Computed values

According to r2SCAN, Pd4Sr2As3 in I-4m2 (at a pressure of 6 GPa) has a volume change of -5.481 %.